Relaxed structures from a DFT study of the reaction O-H* + Ti(NMe2)4 → O-Ti(NMe2)3* + HNMe2 (first ligand exchange) on hydroxylated MgO(111), with 13.1 bridging OH per nm²

They can include metastable forms, forms that only their symmetry keeps from distorting, and reference structures, such as a clean host or a free molecule. Many lattices were held, and may come from another functional. Learned potentials proposed many of the starting structures, and made any amorphous part.

A slab (6 C, 41 H, 36 Mg, 3 N, 48 O and 1 Ti atoms), relaxed in r2SCAN+rVV10 with the first 36 atoms held:
135
Lattice="10.2758 0 0 -5.1379 8.8991 0 0 0 27.5" pbc="T T F"
H 0.854 1.482 6
H 5.992 1.482 6
H 3.423 2.966 6
H 8.561 2.966 6
H 0.854 4.449 6
H 5.992 4.449 6
H -1.714 5.932 6
H 3.423 5.932 6
H 0.854 7.415 6
H 5.992 7.415 6
H -1.715 8.898 6
H 3.424 8.898 6
O 0.855 1.48 6.954
O 5.993 1.48 6.954
O 3.424 2.963 6.954
O 8.562 2.963 6.954
O 0.855 4.446 6.954
O 5.993 4.446 6.954
O -1.714 5.929 6.954
O 3.424 5.929 6.954
O 0.855 7.412 6.954
O 5.993 7.412 6.954
O -1.714 8.896 6.954
O 3.424 8.896 6.954
Mg 2.567 1.48 8.017
Mg 7.705 1.48 8.017
Mg -0.002 2.963 8.017
Mg 5.136 2.963 8.017
Mg 2.567 4.446 8.017
Mg 7.705 4.446 8.017
Mg -0.002 5.93 8.017
Mg 5.136 5.93 8.017
Mg -2.57 7.413 8.017
Mg 2.567 7.413 8.017
Mg -0.002 8.896 8.017
Mg 5.136 8.896 8.017
O 4.28 1.48 9.23
O 9.42 1.479 9.235
O 1.713 2.966 9.237
O 6.849 2.962 9.228
O -0.858 4.445 9.229
O 4.277 4.447 9.234
O 1.712 5.931 9.233
O 6.845 5.929 9.235
O -0.858 7.413 9.228
O 4.281 7.413 9.236
O -3.429 8.897 9.235
O 1.713 8.893 9.235
Mg 0.858 1.48 10.45
Mg 5.992 1.48 10.442
Mg 3.425 2.96 10.446
Mg 8.561 2.96 10.439
Mg 0.853 4.447 10.44
Mg 5.991 4.44 10.436
Mg -1.713 5.933 10.435
Mg 3.423 5.932 10.44
Mg 0.85 7.414 10.44
Mg 5.992 7.416 10.447
Mg -1.714 8.897 10.446
Mg 3.427 8.897 10.448
O 7.705 1.482 11.648
O 5.142 2.964 11.639
O 7.705 4.444 11.64
O -0.006 5.929 11.635
O -2.568 7.412 11.643
O -0.001 8.895 11.647
O 2.57 1.483 11.653
O 0.001 2.963 11.652
O 2.563 4.465 11.669
O 5.118 5.922 11.663
O 2.582 7.404 11.661
O 5.136 8.893 11.667
Mg -0.853 4.445 12.843
Mg -3.417 5.919 12.841
Mg 1.703 5.944 12.85
Mg 4.281 1.487 12.88
Mg 9.418 1.481 12.877
Mg 1.716 2.962 12.885
Mg 6.848 2.965 12.866
Mg 4.277 4.448 12.855
Mg -0.855 7.414 12.879
Mg 4.277 7.41 12.886
Mg -3.422 8.89 12.882
Mg 1.7 8.897 12.861
O 0.852 1.478 13.932
O 6.003 1.488 13.929
O -1.709 2.974 13.926
O 3.432 2.972 13.903
O 0.873 4.466 13.934
O 5.981 4.458 13.921
O -1.711 5.915 13.914
O 0.852 7.418 13.901
O 6.001 7.38 13.899
O -1.714 8.896 13.93
O 3.411 8.893 13.925
O 3.406 5.953 14.15
H 3.556 3.239 14.82
H 0.583 4.56 14.838
H 1.028 7.229 14.83
H 6.047 7.167 14.828
H 3.449 0.001 14.885
H 8.423 0.096 14.866
H 5.945 1.406 14.879
H 0.985 1.544 14.876
H 8.535 2.954 14.881
H 6.003 4.359 14.871
H -1.759 5.928 14.868
H 5.151 8.672 15.61
Ti 3.302 5.915 15.924
H 1.693 3.283 16.31
H -0.478 6.36 16.471
H 2.953 2.088 16.594
N 3.605 4.102 16.626
N 1.613 6.652 16.637
H 0.64 8.534 16.597
H 5.274 2.803 16.694
H 0.469 4.877 16.727
C 5.171 8.366 16.656
N 4.531 7.083 16.846
H 2.397 8.601 16.843
C 2.6 3.093 16.892
C 0.407 5.938 16.983
H -4.052 8.345 16.989
H 5.626 4.508 17.055
C 1.497 8.028 17.082
C 4.884 3.713 17.184
H 9.81 0.245 17.263
H 2.329 3.043 17.96
H 0.203 5.989 18.067
H 1.333 8.096 18.171
H 4.82 3.495 18.264
C 4.464 6.774 18.27
H 3.885 5.864 18.455
H 5.47 6.623 18.692
H 3.988 7.594 18.829

A slab (6 C, 41 H, 36 Mg, 3 N, 48 O and 1 Ti atoms), relaxed in r2SCAN+rVV10 with the first 36 atoms held:
135
Lattice="10.2758 0 0 -5.1379 8.8991 0 0 0 27.5" pbc="T T F"
H 0.854 1.482 6
H 5.992 1.482 6
H 3.423 2.966 6
H 8.561 2.966 6
H 0.854 4.449 6
H 5.992 4.449 6
H -1.714 5.932 6
H 3.423 5.932 6
H 0.854 7.415 6
H 5.992 7.415 6
H -1.715 8.898 6
H 3.424 8.898 6
O 0.855 1.48 6.954
O 5.993 1.48 6.954
O 3.424 2.963 6.954
O 8.562 2.963 6.954
O 0.855 4.446 6.954
O 5.993 4.446 6.954
O -1.714 5.929 6.954
O 3.424 5.929 6.954
O 0.855 7.412 6.954
O 5.993 7.412 6.954
O -1.714 8.896 6.954
O 3.424 8.896 6.954
Mg 2.567 1.48 8.017
Mg 7.705 1.48 8.017
Mg -0.002 2.963 8.017
Mg 5.136 2.963 8.017
Mg 2.567 4.446 8.017
Mg 7.705 4.446 8.017
Mg -0.002 5.93 8.017
Mg 5.136 5.93 8.017
Mg -2.57 7.413 8.017
Mg 2.567 7.413 8.017
Mg -0.002 8.896 8.017
Mg 5.136 8.896 8.017
O 4.279 1.48 9.231
O 9.42 1.48 9.232
O 1.713 2.967 9.238
O 6.85 2.963 9.228
O -0.858 4.446 9.232
O 4.277 4.447 9.234
O 1.712 5.929 9.236
O 6.845 5.93 9.235
O -0.859 7.412 9.229
O 4.28 7.412 9.233
O -3.428 8.897 9.233
O 1.714 8.893 9.234
Mg 0.858 1.48 10.448
Mg 5.993 1.482 10.437
Mg 3.425 2.962 10.447
Mg 8.562 2.963 10.439
Mg 0.854 4.446 10.446
Mg 5.992 4.443 10.44
Mg -1.714 5.933 10.44
Mg 3.423 5.929 10.441
Mg 0.851 7.411 10.44
Mg 5.991 7.415 10.445
Mg -1.716 8.895 10.444
Mg 3.427 8.897 10.44
O 7.705 1.483 11.643
O 5.143 2.967 11.638
O -2.569 4.448 11.646
O -0.003 5.931 11.641
O -2.571 7.413 11.646
O -0.001 8.895 11.64
O 2.567 1.482 11.655
O 0.002 2.961 11.655
O 2.569 4.459 11.68
O 5.117 5.921 11.66
O 2.582 7.403 11.662
O 5.131 8.893 11.651
Mg 1.702 8.896 12.848
Mg 4.284 1.476 12.855
Mg 9.417 1.476 12.862
Mg 1.715 2.957 12.894
Mg 6.847 2.969 12.864
Mg -0.859 4.444 12.856
Mg 4.281 4.455 12.867
Mg -3.42 5.932 12.857
Mg 1.701 5.939 12.864
Mg -0.853 7.413 12.88
Mg 4.28 7.412 12.869
Mg -3.431 8.882 12.886
O 3.425 0.002 13.924
O 0.847 1.476 13.931
O 6 1.485 13.914
O 3.453 2.969 13.901
O 8.559 2.957 13.926
O 0.853 4.459 13.924
O 5.982 4.456 13.924
O -1.712 5.917 13.924
O 0.855 7.422 13.906
O 5.987 7.394 13.901
O 3.416 8.881 13.931
O 3.389 5.937 14.156
H 8.39 0.208 14.844
H 3.657 3.008 14.834
H 5.809 7.142 14.814
H 1.112 7.378 14.834
H 0.852 1.332 14.875
H 5.97 1.467 14.868
H -1.701 3.012 14.88
H 0.703 4.542 14.864
H 6.084 4.471 14.874
H -1.686 6.004 14.875
H -1.689 8.88 14.879
H 1.903 3.08 15.642
Ti 3.381 6.054 15.93
H 4.893 8.758 16.357
H 6.273 0.226 16.484
H -3.212 5.849 16.618
N 5.117 6.682 16.613
H -0.198 7.063 16.649
H -3.718 8.232 16.574
H 8.034 0.139 16.717
C 2.194 3.214 16.682
N 1.919 7.164 16.662
N 2.983 4.411 16.86
H 0.628 5.517 16.924
C 5.519 8.044 16.9
H 2.745 2.312 17.005
H 5.75 4.71 16.992
C 1.947 8.57 16.99
C 6.089 5.742 17.129
C 0.674 6.588 17.135
H 1.28 3.253 17.302
H 5.464 8.277 17.977
H 1.816 8.734 18.074
H 6.275 5.885 18.208
H 0.547 6.724 18.223
C 3.237 4.624 18.28
H 3.741 5.579 18.458
H 3.873 3.826 18.695
H 2.296 4.63 18.852

A slab (6 C, 41 H, 36 Mg, 3 N, 48 O and 1 Ti atoms), relaxed in r2SCAN+rVV10 with the first 36 atoms held:
135
Lattice="10.2758 0 0 -5.1379 8.8991 0 0 0 27.5" pbc="T T F"
H 0.854 1.482 6
H 5.992 1.482 6
H 3.423 2.966 6
H 8.561 2.966 6
H 0.854 4.449 6
H 5.992 4.449 6
H -1.714 5.932 6
H 3.423 5.932 6
H 0.854 7.415 6
H 5.992 7.415 6
H -1.715 8.898 6
H 3.424 8.898 6
O 0.855 1.48 6.954
O 5.993 1.48 6.954
O 3.424 2.963 6.954
O 8.562 2.963 6.954
O 0.855 4.446 6.954
O 5.993 4.446 6.954
O -1.714 5.929 6.954
O 3.424 5.929 6.954
O 0.855 7.412 6.954
O 5.993 7.412 6.954
O -1.714 8.896 6.954
O 3.424 8.896 6.954
Mg 2.567 1.48 8.017
Mg 7.705 1.48 8.017
Mg -0.002 2.963 8.017
Mg 5.136 2.963 8.017
Mg 2.567 4.446 8.017
Mg 7.705 4.446 8.017
Mg -0.002 5.93 8.017
Mg 5.136 5.93 8.017
Mg -2.57 7.413 8.017
Mg 2.567 7.413 8.017
Mg -0.002 8.896 8.017
Mg 5.136 8.896 8.017
O 4.279 1.479 9.228
O 9.418 1.48 9.228
O 1.713 2.966 9.235
O 6.849 2.964 9.231
O -0.858 4.448 9.233
O 4.281 4.449 9.234
O 1.711 5.929 9.233
O 6.845 5.93 9.238
O -0.859 7.411 9.233
O 4.28 7.411 9.236
O -3.426 8.896 9.232
O 1.712 8.892 9.234
Mg 0.852 1.481 10.44
Mg 5.99 1.481 10.436
Mg -1.713 2.965 10.444
Mg 3.427 2.962 10.44
Mg 0.853 4.449 10.445
Mg 5.992 4.445 10.447
Mg -1.716 5.928 10.449
Mg 3.424 5.93 10.441
Mg 0.851 7.41 10.44
Mg 5.994 7.414 10.447
Mg -1.714 8.895 10.44
Mg 3.427 8.898 10.439
O 2.565 1.48 11.647
O 7.705 1.479 11.639
O -0.002 2.963 11.645
O 5.129 2.959 11.639
O -0.004 8.898 11.645
O 5.136 8.897 11.641
O 7.704 4.448 11.654
O 2.585 4.459 11.659
O 0.004 5.934 11.653
O 5.125 5.934 11.679
O -2.571 7.409 11.655
O 2.569 7.396 11.659
Mg 6.854 0.005 12.842
Mg 4.276 1.485 12.868
Mg 9.415 1.475 12.881
Mg 1.706 2.957 12.855
Mg 6.85 2.957 12.853
Mg -0.845 4.443 12.885
Mg 4.271 4.45 12.866
Mg 1.713 5.931 12.869
Mg 6.851 5.922 12.892
Mg -0.855 7.411 12.868
Mg 4.277 7.426 12.864
Mg -3.426 8.895 12.857
O 8.553 0.001 13.903
O 0.864 1.472 13.925
O 5.986 1.474 13.916
O 3.42 2.978 13.928
O 8.556 2.965 13.924
O 0.875 4.441 13.896
O 5.971 4.421 13.901
O -1.71 5.933 13.93
O 0.872 7.414 13.936
O 5.983 7.419 13.923
O -1.709 8.895 13.929
O 3.433 5.964 14.152
H 5.831 4.258 14.831
H 1.18 4.46 14.809
H 0.785 7.715 14.837
H 3.314 8.654 14.83
H 3.368 0.007 14.882
H 0.777 1.491 14.876
H 6.028 1.506 14.87
H 3.355 2.903 14.878
H 8.563 2.939 14.879
H -1.601 5.86 14.876
H -4.286 7.576 14.865
H 6.632 5.795 15.653
Ti 3.319 6.03 15.925
H 0.213 6.097 16.205
H 6.921 0.607 16.535
H -0.186 4.417 16.53
H 9.374 0.757 16.645
N 1.877 4.877 16.61
N 3.113 7.86 16.639
H 1.583 2.784 16.705
C 6.364 5.621 16.694
H 1.003 7.923 16.75
C 0.49 5.24 16.824
H 5.19 8.173 16.833
N 4.931 5.542 16.865
H 6.865 4.695 17.029
C 1.883 8.515 17.016
H 3.229 3.336 17.091
C 4.242 8.647 17.098
C 2.168 3.584 17.194
H -3.489 6.438 17.308
H 0.279 5.48 17.88
H 1.831 8.685 18.105
H 4.227 8.786 18.192
H 1.924 3.547 18.27
C 4.611 5.454 18.285
H 3.532 5.512 18.457
H 4.968 4.506 18.718
H 5.084 6.275 18.847

A slab (6 C, 41 H, 36 Mg, 3 N, 48 O and 1 Ti atoms), relaxed in r2SCAN+rVV10 with the first 36 atoms held:
135
Lattice="10.2758 0 0 -5.1379 8.8991 0 0 0 27.5" pbc="T T F"
H 0.854 1.482 6
H 5.992 1.482 6
H 3.423 2.966 6
H 8.561 2.966 6
H 0.854 4.449 6
H 5.992 4.449 6
H -1.714 5.932 6
H 3.423 5.932 6
H 0.854 7.415 6
H 5.992 7.415 6
H -1.714 8.898 6
H 3.424 8.898 6
O 0.855 1.48 6.954
O 5.993 1.48 6.954
O 3.424 2.963 6.954
O 8.562 2.963 6.954
O 0.855 4.446 6.954
O 5.993 4.446 6.954
O -1.714 5.929 6.954
O 3.424 5.929 6.954
O 0.855 7.412 6.954
O 5.993 7.412 6.954
O -1.714 8.896 6.954
O 3.424 8.896 6.954
Mg 2.567 1.48 8.016
Mg 7.705 1.48 8.016
Mg -0.002 2.963 8.016
Mg 5.136 2.963 8.016
Mg 2.567 4.446 8.016
Mg 7.705 4.446 8.016
Mg -0.002 5.93 8.016
Mg 5.136 5.93 8.016
Mg -2.57 7.413 8.016
Mg 2.567 7.413 8.016
Mg -0.002 8.896 8.016
Mg 5.136 8.896 8.016
O 4.281 1.48 9.231
O 9.419 1.476 9.234
O 1.713 2.964 9.229
O 6.849 2.963 9.227
O -0.859 4.446 9.231
O 4.282 4.45 9.233
O 1.709 5.93 9.231
O 6.846 5.931 9.235
O -0.86 7.412 9.234
O 4.279 7.414 9.235
O -3.428 8.895 9.233
O 1.709 8.893 9.234
Mg 8.553 0 10.444
Mg 0.855 1.486 10.436
Mg 3.425 2.96 10.437
Mg 0.852 4.443 10.44
Mg 5.996 4.439 10.437
Mg -1.71 5.927 10.441
Mg 3.421 5.933 10.436
Mg 0.851 7.413 10.447
Mg 5.992 7.411 10.434
Mg -1.706 8.895 10.441
Mg 5.996 1.484 10.452
Mg 8.555 2.96 10.451
O 2.57 1.478 11.638
O 7.698 1.481 11.645
O 0.007 2.96 11.64
O 5.141 2.969 11.642
O 7.697 4.443 11.642
O 2.574 4.458 11.643
O -0.004 5.927 11.649
O 5.131 5.944 11.672
O -2.579 7.414 11.656
O 2.566 7.403 11.656
O -5.13 8.884 11.664
O -0.008 8.89 11.661
Mg 4.272 4.416 12.832
Mg -3.4 5.898 12.833
Mg 1.721 5.914 12.843
Mg -3.418 8.896 12.817
Mg 6.834 0.01 12.875
Mg 4.266 1.479 12.88
Mg 9.405 1.483 12.865
Mg 1.717 2.951 12.877
Mg 6.816 3.008 12.925
Mg -0.849 4.446 12.876
Mg -0.85 7.393 12.901
Mg 4.286 7.429 12.856
O 0.852 1.426 13.914
O 5.975 1.486 13.932
O 3.412 2.948 13.907
O 8.564 2.957 13.891
O 0.878 4.444 13.912
O -1.707 5.914 13.923
O 0.902 7.385 13.943
O -1.757 8.86 13.94
O 3.408 8.881 13.885
O 5.918 4.54 14.033
O 3.534 5.947 14.053
O 5.971 7.246 14.102
H 8.488 0.028 14.837
H 0.984 1.583 14.849
H -1.609 3.01 14.838
H 3.634 3.297 14.792
H -2.049 5.832 14.824
H 3.054 6.372 14.773
H -3.844 7.746 14.783
H 3.451 0.129 14.879
H 5.906 1.543 14.884
H 0.903 4.475 14.867
H 0.717 7.374 14.882
Ti 5.342 5.535 15.497
H 5.018 8.86 15.608
H 7.366 3.413 16.017
N 4.146 4.175 16.365
H -1.422 4.301 16.443
H 2.1 3.647 16.466
H 2.432 5.399 16.467
N 7.05 5.421 16.497
H 5.626 2.702 16.605
C 4.769 8.512 16.609
C 7.775 4.185 16.67
N 4.736 7.075 16.687
H 3.962 2.102 16.755
C 2.798 4.431 16.821
H 8.939 0.074 16.901
C 4.631 2.958 16.973
H -1.572 6.571 17.121
H -3.148 7.394 17.216
H 0.368 0.049 17.315
C -2.645 6.435 17.35
H 7.715 3.82 17.71
H 2.723 4.44 17.922
H 4.697 3.033 18.074
C 4.514 6.727 18.083
H 4.619 5.655 18.25
H -2.702 6.169 18.419
H 3.511 7.036 18.428
H 5.238 7.239 18.739

A slab (6 C, 41 H, 36 Mg, 3 N, 48 O and 1 Ti atoms), relaxed in r2SCAN+rVV10 with the first 36 atoms held:
135
Lattice="10.2758 0 0 -5.1379 8.8991 0 0 0 27.5" pbc="T T F"
H 0.854 1.482 6
H 5.992 1.482 6
H 3.423 2.966 6
H 8.561 2.966 6
H 0.854 4.449 6
H 5.992 4.449 6
H -1.714 5.932 6
H 3.423 5.932 6
H 0.854 7.415 6
H 5.992 7.415 6
H -1.715 8.898 6
H 3.424 8.898 6
O 0.855 1.48 6.954
O 5.993 1.48 6.954
O 3.424 2.963 6.954
O 8.562 2.963 6.954
O 0.855 4.446 6.954
O 5.993 4.446 6.954
O -1.714 5.929 6.954
O 3.424 5.929 6.954
O 0.855 7.412 6.954
O 5.993 7.412 6.954
O -1.714 8.896 6.954
O 3.424 8.896 6.954
Mg 2.567 1.48 8.017
Mg 7.705 1.48 8.017
Mg -0.002 2.963 8.017
Mg 5.136 2.963 8.017
Mg 2.567 4.446 8.017
Mg 7.705 4.446 8.017
Mg -0.002 5.93 8.017
Mg 5.136 5.93 8.017
Mg -2.57 7.413 8.017
Mg 2.567 7.413 8.017
Mg -0.002 8.896 8.017
Mg 5.136 8.896 8.017
O 4.282 1.476 9.234
O 9.416 1.481 9.234
O 1.71 2.962 9.228
O 6.851 2.962 9.234
O -0.856 4.45 9.236
O 4.281 4.446 9.227
O 1.711 5.931 9.232
O 6.849 5.929 9.23
O -0.856 7.411 9.234
O 4.277 7.414 9.235
O -3.428 8.896 9.227
O 1.711 8.897 9.235
Mg 8.561 0 10.448
Mg 0.852 1.478 10.439
Mg 5.997 1.481 10.446
Mg 3.427 2.966 10.434
Mg 8.56 2.966 10.45
Mg 0.856 4.445 10.439
Mg 5.994 4.447 10.445
Mg -1.717 5.929 10.444
Mg 3.427 5.927 10.439
Mg 0.858 7.414 10.438
Mg 5.993 7.413 10.441
Mg -1.719 8.892 10.435
O 2.566 1.478 11.639
O 5.135 2.965 11.642
O 2.57 4.442 11.633
O 5.135 5.931 11.647
O -2.573 7.419 11.637
O -5.138 8.897 11.649
O 7.703 1.478 11.666
O -0.003 2.965 11.652
O -2.569 4.45 11.652
O 0.017 5.935 11.668
O 2.554 7.42 11.661
O 0.002 8.878 11.662
Mg 4.266 1.483 12.839
Mg 1.708 2.967 12.841
Mg 1.727 5.93 12.848
Mg 9.42 1.48 12.878
Mg 6.842 2.965 12.881
Mg 4.279 4.45 12.878
Mg -0.861 4.451 12.886
Mg -3.422 5.934 12.875
Mg -0.854 7.411 12.85
Mg 4.287 7.403 12.865
Mg -3.424 8.896 12.867
Mg 1.709 8.891 12.886
O 0.862 1.492 13.926
O 5.961 1.471 13.9
O 3.409 2.959 13.913
O 8.561 2.96 13.931
O 5.993 4.447 13.928
O 0.863 4.471 13.932
O -1.712 5.944 13.898
O 3.428 5.93 13.905
O -4.278 7.424 13.93
O -1.697 8.891 13.921
O 3.427 8.882 13.925
O 0.88 7.406 14.147
H 5.754 1.411 14.83
H 1.11 4.28 14.835
H 3.165 5.965 14.832
H -1.572 6.207 14.813
H 0.879 1.473 14.881
H 3.454 2.911 14.865
H -1.726 3.097 14.876
H 5.984 4.48 14.883
H 5.958 7.339 14.881
H -1.783 8.842 14.871
H 3.569 8.829 14.868
H 7.501 1.383 15.611
Ti 0.889 7.297 15.92
H -0.654 4.628 16.207
H 3.062 4.166 16.492
H -2.29 5.137 16.605
N 2.331 6.15 16.637
H 4.451 6.186 16.649
N -0.843 6.681 16.625
C 7.252 1.229 16.661
H 1.304 4.302 16.734
N 6.458 0.035 16.847
H -2.788 7.485 16.828
C -1.226 5.301 16.853
H 3.67 7.765 16.86
H 6.721 2.127 17.026
C 2.267 4.751 16.992
C 3.587 6.703 17.107
H -1.46 8.627 17.134
H 8.19 1.169 17.243
C -1.777 7.586 17.261
H -1.08 4.995 17.903
H 2.401 4.604 18.078
H 3.696 6.6 18.2
H -1.871 7.4 18.345
C 1.106 8.704 18.272
H 0.623 7.739 18.453
H 5.604 0.587 18.711
H 2.061 8.709 18.819
